First-principles data

Crystal	Symmetry	Case	Method	avg. NN distance r$_{NN}$ [angstrom]	Slab thickness between the outermost nuclei [angstrom]	Minimum interatomic distance [angstrom]
β-WB	Cmcm	(001) surface, 6.2 Å film	DFT-PBE	2.058	4.633	1.840
rhombohedral Y$_2$O$_3$ (yttrium oxide)	R$\bar{3}$c	(0001) face, 7.5 Å thick film	DFT-PBEsol	2.145	5.743	2.060
rhombohedral sodium niobate	R3c	(11$\bar{2}$0) face, 5.5 Å thick film	DFT-PBEsol	1.970	4.332	1.780
trigonal MgCdZn$_2$O$_4$	P3m1	(11$\bar{2}$0) face, 6.7 Å thick film	DFT-PBE	1.955	5.604	1.869